HISS run on Ga vacancy with added 3 H near the interface of amorphous SiO2 on amorphous InGaZnO4 (model 2), 2.4 Å from interface 1 on the amorphous InGaZnO₄ side (remark: one site in one model; includes a wider rearrangement of the stack; not checked against measurements) finished: total detachment energy of 3 H to free atoms at unchanged charge state +1 = 11.31 eV, binding energy against dissociation into 3 free H atoms (positive = bound), at EF = EV + Eg/2 of amorphous InGaZnO₄ = 12.84 eV
rev-vdW-DF2//r2SCAN+rVV10 run on butanal adsorbed on α-cristobalite SiO2(101) with 4.9 single silanols per nm², not dissociated, surface concentration 0.61E14 cm-2 (remark: the same calculation in r2SCAN+rVV10 missed its lab check; at best metastable, as a reacted form is lower in r2SCAN+rVV10) finished: adsorption energy (negative if bound) = -0.80 eV
ωB97M-V//ωB97X-D3(BJ) run on dissociation of gaseous OsOCl₃⁺ into OsCl₃ and O⁺ (remark: not checked against measurements) finished: ΔE_diss(0 K) = 9.27 eV
a collision-limit estimate on ωB97M-V//PBE0-D3(BJ) run on gas-phase reaction AlMe2(SH) → AlMe2 + SH (remark: not checked against measurements) finished: log10 of an upper bound on the high-pressure rate constant in s⁻¹ at 200 °C = -28.8, log10 of an upper bound on the high-pressure rate constant in s⁻¹ at 300 °C = -20.7, log10 of an upper bound on the high-pressure rate constant in s⁻¹ at 400 °C = -15.1